{"compound": "the gas-phase dissociation RhCp(CNMe) → RhCp + CNMe", "system": "CNMe: methyl isocyanide", "method": "r2SCAN-D4//ωB97X-D3(BJ)", "remark": "not checked against measurements; a ground state's spin is unsure", "dissociation energy at 0 K [eV]": 2.27}
{"compound": "anatase TiO2 with 1 Y for Ti and 1 Sb for Ti in 8 formula units", "system": "lowest arrangement found, stress-free, space group P1, the ideal anatase cell's axes a ≤ b", "method": "PBEsol on r2SCAN+rVV10 geometries", "remark": "not checked against measurements", "site-averaged aa component of the Ti Born effective charge tensor [e]": 5.95, "mean titanium dynamical effective charge along the b axis [e]": 6.06, "mean Born effective charge Z*_cc of Ti [e]": 5.12, "site-averaged aa component of the Y Born effective charge tensor [e]": 3.77, "mean yttrium dynamical effective charge along the b axis [e]": 4.18, "mean Born effective charge Z*_cc of Y [e]": 4.27}
{"compound": "the gas-phase dissociation SiMeI2 → SiI2 + CH3", "method": "PBE0-D3(BJ)//ωB97X-D3(BJ)", "remark": "not checked against measurements", "dissociation energy at 0 K [eV]": 2.23}
{"compound": "reaction iPr-dad* → CH3CH(CH3)NCHCNCH(CH3)CH3* + H* on Si-terminated NiSi2(111)", "system": "iPr-dad: 1,4-diisopropyl-1,4-diazabutadiene", "method": "optB88-vdW//rev-vdW-DF2", "remark": "not checked against measurements", "ΔE_rxn (species adsorbed separately) [eV]": 0.55}
{"compound": "an isolated pair of neutral Mn and Cd atoms", "system": "lowest electronic state found, relative to the separate atoms", "method": "scalar-relativistic CCSD(T)", "remark": "not checked against measurements", "interatomic potential at 0.3 Å [eV]": 7756.9, "interatomic potential at 0.35 Å [eV]": 5218.7, "interatomic potential at 0.4 Å [eV]": 3639.6, "interatomic potential at 0.45 Å [eV]": 2622.5, "interatomic potential at 0.5 Å [eV]": 1939.3, "interatomic potential at 0.6 Å [eV]": 1044.9}
{"compound": "gaseous ReH", "system": "name: rhenium monohydride", "method": "ωB97X-D3(BJ)", "zero-point energy [eV]": 0.131, "harmonic vibrational frequency [cm-1]": 2118}
{"compound": "cation-deficient wurtzite ZnO with 4.17% of cation sites vacant to compensate Ge on 4.17% of cation sites", "system": "stress-free, one quasi-random Zn44Ge2O48 cell, single domain", "method": "DFT-LDA", "remark": "the same calculation in r2SCAN+rVV10 missed its lab check", "piezoelectric modulus d33 [pm/V]": 12.8, "piezoelectric modulus d31 [pm/V]": -6.5, "piezoelectric modulus d15 [pm/V]": -14.0, "effective piezoelectric coefficient d33,f of a clamped film along c [pm/V]": 6.33}
{"compound": "polar orthorhombic (Pca21) Hf0.5Zr0.5O2 with Gd on 6.25% of the cation sites, Ce on 3.12% of the cation sites and compensating vacancies on 1.56% of the O sites", "system": "stress-free, one quasi-random Zr15Hf14Gd2CeO63 cell, single domain, axis 1 the long one and 3 along the polarization as counted from fluorite", "method": "HSE06 hybrid DFT", "remark": "not checked against measurements", "C44 [GPa]": 84, "C55 [GPa]": 72, "C66 [GPa]": 107}
{"compound": "beta-gallium oxide", "space_group": "C2/m", "system": "complex of O-site F and a vacancy on the O sublattice, in the lowest form on its migration path", "method": "HSE06 hybrid DFT", "remark": "the pair may not be bound; a rival form or path lies close; not checked against measurements", "lowest eigenvalue of the elastic dipole tensor in charge state +3, with the Fermi level at the VBM (positive for lattice expansion) [eV]": 4.8, "intermediate principal value of the elastic dipole tensor (positive = expansive) for charge state +3, Fermi level at the VBM [eV]": 9.8, "elastic dipole tensor, max. principal value (q = +3, E_F at VBM, > 0 for expansion) [eV]": 14.1}
{"compound": "Si(110) with a monolayer of H (one on each outermost Si atom)", "system": "etch step (*Si)(*SiH)SiH2 + H(g) → (*SiH)SiH3 + *Si• (H• breaking the Si-Si back bond; once the site has reacted with 1 H2), 1.25 nm² cell", "method": "HSE06-D3(BJ)//r2SCAN+rVV10", "remark": "its k-points omit Γ, so the gap may be too wide", "calculated thin-slab energy gap before the reaction step, taking surface states into account [eV]": 2.51, "slab valence band maximum (VBM) including surface states, relative to vacuum, before reaction [eV]": -5.56, "vacuum-aligned LUMO level of the starting slab [eV]": -3.05, "calculated energy gap E_g of the thin slab with its surface states after reaction, before product desorption [eV]": 1.51}
{"compound": "amorphous ternary oxide containing indium and zinc in a mole ratio of 1 to 3", "system": "Zn atom (neighbours O at 1.90, 1.94, 1.95 and 2.03 Å; nearest metal Zn at 2.92 Å; 4.0 Å from the defect) at an O vacancy holding two H (charge +1; as two H on metals; the missing O was bonded to 1 In and 3 Zn; nearest metals In at 1.9 Å, Zn at 2.1 Å, Zn at 2.2 Å, Zn at 2.4 Å and In at 3.3 Å)", "method": "r2SCAN meta-GGA", "remark": "a learned potential made the glass; the structure isn't a minimum in HSE06; this form is never the stable one in HSE06", "s-projected atomic spin population (PAW sphere) [electrons]": -0.003, "on-site p spin magnetisation within the PAW radius [electrons]": 0.000, "on-site d spin population (PAW sphere) [electrons]": 0.016}
{"compound": "H loss from cyclo[C(CHCH2)CCHCHCH]* to the surface, giving cyclo[C(CHCH2)CCCHCH]* + H*, on Ru(10-15)", "method": "rev-vdW-DF2", "remark": "not checked against measurements", "ΔE_rxn (species adsorbed separately) [eV]": 0.04}
{"compound": "initially bare rutile-phase SnO2(110) with O replaced by Cl (2 Cl per O) at an areal density of 2.3 O nm⁻²", "system": "reaction O(surface) + Cl2(g) → 2 Cl(surface) + 1/2 O2(g), 1.29 nm² cell", "method": "r2SCAN+rVV10", "remark": "not checked against measurements; sensitive to the slab's thickness", "integral reaction energy at this coverage, averaged from zero coverage [eV]": -1.72}
{"compound": "titanium nitride", "space_group": "Fm-3m", "system": "Si randomly substituted for Ti, 5.8 per 100 lattice sites, or 12% of the Ti sites", "method": "LDA on PBEsol geometries", "density of states at the Fermi level [states/(eV atom)]": 0.40}
{"compound": "Hf-substituted perovskite SrTiO3 (7 Hf on Ti sites per 8 formula units)", "system": "one quasi-random cell, stress-free, space group P-1", "method": "DD-PBE0 on r2SCAN+rVV10 geometries", "remark": "not checked against measurements", "calculated VBM–CBM gap [eV]": 5.2}
{"compound": "β-Si3N4(0001) surface with OH and NH densities of 6.0 and 6.0 nm⁻², respectively", "system": "reaction Ru(dmbd)(CO)3 → Ru(dmbd)(CO)2* + CO (Ru(dmbd)(CO)3 = tricarbonyl(2,3-dimethylbutadiene)ruthenium), 1.50 nm² cell", "method": "optB88-vdW//r2SCAN+rVV10", "remark": "not checked against measurements; the slab has a lower form", "energy change of reaction from isolated reactants to adsorbed products [eV]": 0.51, "overall reaction energy, separated reactants to separated products [eV]": 0.70, "desorption energy E_des of the gas-phase product [eV]": 0.19}
{"compound": "gas-phase dissociation SbCl2(SMe) → SbCl2 + SMe", "method": "B2GP-PLYP-D3(BJ)//ωB97X-D3(BJ)", "remark": "not checked against measurements", "dissociation energy at 0 K [eV]": 2.53}
{"compound": "hexagonal La2O3", "space_group": "P-3m1", "system": "Al on La's site next to a vacancy of O, in its lowest form at each charge", "method": "DD-r2SCAN", "remark": "not checked against measurements", "relaxation volume at charge +1, Fermi level at the top of the valence band [Å^3]": -2.9, "relaxation volume ΔV_rel of the +1 charge state, Fermi energy at the conduction band edge [Å^3]": -2.4}
{"compound": "amorphous indium gallium zinc oxide with an atomic ratio of In:Ga:Zn = 2:1:1", "system": "O atom (bonded to 2 In and 1 Zn; 3.71 Å from the defect) at an O vacancy holding one H (charge -1; as H on metal; the missing O was bonded to 3 In and 1 Zn; nearest metals Zn at 1.8 Å, In at 2.2 Å, In at 2.7 Å, In at 2.8 Å and In at 3.4 Å)", "method": "HSE06 on r2SCAN geometries", "remark": "such values missed their lab check; a learned potential made the glass; it may ionize in a larger cell; metals trap two of the electrons, and in HSE06 such forms are almost never as stable as charge +1", "¹⁷O QCC (C_Q) [MHz]": -2.26}
{"compound": "Si0.5Ge0.5(100)-(2×1), with one H on each dimer atom, after replacing 0.8 H per nm² by Cl", "system": "removal of one surface atom as SiCl(g), 1.23 nm² cell", "method": "HSE06//r2SCAN+rVV10", "remark": "not checked against measurements; an upper bound; one random arrangement of the alloy", "energy cost of removal at the easiest site found, with any ligands abstracted from the surface [eV]": 5.52}
{"compound": "bare, unpassivated amorphous InGaZnO4", "system": "S atom (in C2H5S; bonded to C, and to 2 Zn of the surface) of reacted EtSH (split into C2H5S (on Zn) and H (on O)), coverage 0.86 per nm²", "method": "PBEsol ΔSCF on r2SCAN+rVV10 geometries", "remark": "not checked against measurements; one small patch, and a learned potential made the glass; other products may be lower", "S 2p3/2 XPS chemical shift with respect to gaseous ethanethiol (S bonded to H and C) [eV]": -0.98}
{"compound": "gaseous SeO2Br2⁺", "system": "doublet, cation of: dibromodioxoselenium", "method": "ωB97X-D3(BJ)", "remark": "the ion is at best metastable", "lowest Hirshfeld atomic spin density among the O atoms": 0.00, "max. Hirshfeld spin on any one O atom": 0.82, "lowest Hirshfeld atomic spin density among the Br atoms": 0.00, "max. Hirshfeld spin on any one Br atom": 0.16}
{"compound": "CH2CHCO on the (0001) surface of cobalt", "method": "optB88-vdW//rev-vdW-DF2", "remark": "the same calculation in rev-vdW-DF2 missed its lab check", "E_form (ref. CH4(g), H2O(g), H2(g)) [eV]": 3.14}
{"compound": "free-standing (101) slab of polar orthorhombic (Pca21) ZrO2 with 8 cation layers", "system": "polar axis c, with 4 H2O taken up on each face and 1 × (H⁺ taken off on the positive face and H⁺ added on the negative face) per 37 Å² cell", "method": "r2SCAN+rVV10", "remark": "not checked against measurements", "average cation Bader charge in cation layer 1 (counted from the positive polar surface) [e]": 2.69, "average cation Bader charge in cation layer 2 (counted from the positive polar surface) [e]": 2.67, "average cation Bader charge in cation layer 3 (counted from the positive polar surface) [e]": 2.68, "average cation Bader charge in cation layer 4 (counted from the positive polar surface) [e]": 2.68, "average cation Bader charge in cation layer 5 (counted from the positive polar surface) [e]": 2.68, "average cation Bader charge in cation layer 6 (counted from the positive polar surface) [e]": 2.68}
{"compound": "amorphous indium gallium zinc oxide with an atomic ratio of In:Ga:Zn = 5:1:6", "system": "O atom (neighbours Zn at 2.00 Å (which has 3 O), In at 2.09 Å (5 O), Zn at 2.17 Å (5 O), Zn at 2.19 Å (4 O); 2.9 Å from the defect) at an O vacancy (charge 0; the missing O was bonded to 2 In and 2 Zn; nearest metals In at 1.6 Å, Zn at 1.8 Å, Zn at 2.1 Å, In at 2.3 Å and Ga at 3.7 Å), 1 eV broadening, energy scale calibrated to ZnO's measured peak", "method": "r2SCAN with a full core hole", "remark": "such values missed their lab check; a learned potential made the glass", "X-ray absorption onset E_onset at the O K edge (0.25 Mb criterion) [eV]": 530.90, "O K-edge XAS centroid (528–548 eV) [eV]": 538.25, "1st peak energy in O K-XANES (of 5 peaks) [eV]": 532.3, "photon energy of O K-edge absorption peak 2 of 5 [eV]": 536.3, "energy of the 3rd of 5 absorption maxima at the oxygen K edge [eV]": 539.0, "photon energy of the 4th of 5 absorption maxima at the oxygen K edge [eV]": 543.6}
{"compound": "trisilylamine adsorbed on bare CoSi2(111), ending in a Si-Co-Si trilayer", "system": "coverage 0.91 per nm², intact", "method": "r2SCAN+rVV10", "remark": "at best metastable, as a reacted form is lower in r2SCAN+rVV10", "distortion energy of the surface on adsorption [eV]": 0.09, "adsorbate contribution to the deformation energy [eV]": 0.58, "interaction energy of the strained adsorbate and surface in the distortion/interaction analysis [eV]": -1.27, "E_ads,nl (nonlocal dispersion part of the adsorption energy) [eV]": -0.53}
{"compound": "α-cristobalite SiO2(101) with a single-silanol density of 4.9 × 10^14 cm⁻²", "system": "etch step (*O)2SiF2 + HF(g) + HF(g) → (*O)SiF3 + *OH + HF(g) (HF breaking the Si-O back bond, with a second HF as the proton's relay; once the site has reacted with 1 HF), 1.63 nm² cell", "method": "transition-state theory on rev-vdW-DF2//r2SCAN+rVV10", "remark": "r2SCAN+rVV10 missed its lab check on barriers; a higher saddle may lie on the way", "log10 of the kinetic constant in s⁻¹ for the adsorbed molecule passing over the barrier at 25 °C": -12.1, "log10 of the kinetic constant in s⁻¹ for the adsorbed molecule passing over the barrier at 250 °C": -2.0, "log10 of the kinetic constant in s⁻¹ for the adsorbed molecule passing over the barrier at 600 °C": 3.3}
{"compound": "co-substituted orthorhombic HfO2 (space group Pbcn, No. 60) with cation-site occupancies of 12.5% Gd and 6.25% Ti and 3.12% of the O sublattice unoccupied to balance the charge", "system": "stress-free, one quasi-random Hf26Gd4Ti2O62 cell", "method": "r2SCAN meta-GGA", "remark": "not checked against measurements; the polar phase is strongly distorted", "energy above the polar orthorhombic phase (Pca2_1) [meV per formula unit]": 74.1}
{"compound": "gaseous Ir(CO)3(NO)", "method": "PBE0-D3(BJ)", "distance from the central Ir to the ligand C atom [Å]": 1.926, "distance from the central Ir to the ligand N atom [Å]": 1.780, "intrinsic atomic orbital partial charge on the central iridium [e]": 0.84, "q(Ir) of the central atom from Bader analysis [e]": 0.72}
{"compound": "tantalum nitride", "space_group": "P-6m2", "system": "N-site Si", "method": "RPBE on r2SCAN geometries", "remark": "not checked against measurements; may not be converged with the cell's size", "dissolution energy of Si with bulk Si and N2 as reference states [eV]": 5.13}
{"compound": "2L PtSe2 (antiparallel, AbC CbA)", "system": "under a vertical pressure of 4 GPa, sites lettered from the bottom, anions in capitals", "method": "optB86b-vdW", "remark": "not checked against measurements; sensitive to the choice of valence shells", "energy (enthalpy) with respect to AbC AcB stacking [meV per unit cell]": 383.79, "vdW gap d_vdW (atomic plane to atomic plane) [Å]": 3.298}
{"compound": "fluorine substituting for oxygen in amorphous indium gallium zinc oxide (In:Ga:Zn = 3:1:1)", "system": "at an O site originally bonded to Zn at 2.00 Å, Zn at 2.06 Å, In at 2.12 Å, In at 2.21 Å", "method": "r2SCAN meta-GGA", "remark": "a learned potential made the glass; not checked against measurements; one site in one model", "energy of reaction of ½F2 with the oxygen vacancy of charge 0 to give a filled site of charge +1 (Fermi level at the bottom of the conduction band, negative if energetically favourable) [eV]": -5.32, "energy of reaction of ½F2 with the oxygen vacancy of charge +2 to give a filled site of charge +1 (Fermi level at the bottom of the conduction band, negative if energetically favourable) [eV]": -4.52}